- a-InGaO (In:Ga = 1:2), In atom (with a share of the trapped electrons; neighbours O at 2.10, 2.38 and 2.54 Å; nearest metal Ga at 3.04 Å; 2.52 Å from the defect) at an O vacancy holding one H (charge -1; as H on metal; the missing O was bonded to 1 In and 3 Ga; nearest metals Ga at 1.7 Å, Ga at 1.9 Å, Ga at 2.2 Å, In at 2.5 Å and Ga at 3.4 Å): HSE06 on r²SCAN geometries (remark: such values missed their lab check, which had only other elements; a learned potential made the glass; it may ionize in a larger cell; metals trap two of the electrons, and in HSE06 such forms are almost never as stable as charge +1) ¹¹⁵In quadrupolar coupling constant C_Q -415 MHz, quadrupolar asymmetry 0.32